Computed values

PBEsol gives an Au₂Mn(001) slab (I4/mmm) (film thickness 12.9 Å) a work function φ of 4.87 eV.
PBE predicts that the (100) surface of rutile WO2 (P42/mnm) (15.0 Å film) has a surface energy per unit area of 1.43 J/m2.